According to r2SCAN+rVV10, C10H14Cl6S2Sb2 [P2_1/c] has a quadrupole coupling size (S) of 32.2 MHz and a highest NQR line (S) of 17.7 MHz.

According to r2SCAN meta-GGA, In8Sn3 [C2/m] has an electrons per atom (filled shells, In 5s) of 1.3, a band centre from the Fermi level (filled shells, In 5s) of -4.55 eV, an electrons per atom (filled shells, In 5p) of 1.7, a band centre from the Fermi level (filled shells, In 5p) of -3.78 eV, an electrons per atom (filled shells, Sn 5s) of 1.6 and a band centre from the Fermi level (filled shells, Sn 5s) of -6.53 eV.

According to r2SCAN meta-GGA, scandium monoxide [Pmmn] has a resistivity times mean free path along worst axis of 77.1 ×10⁻¹⁶ Ω m².

According to r2SCAN meta-GGA, Sr2Ga3Al4Sn [P-4m2] has a mean Bader basin volume (Sr) of 19.9 Å³, a mean Bader basin volume (Ga) of 29.9 Å³, a mean Bader basin volume (Al) of 15.5 Å³ and a mean Bader basin volume (Sn) of 33.6 Å³.